Calculated properties

## ZnSnSi2O6 (space group #15)
HSE06@PBE results
theoretical band gap: 4.23 eV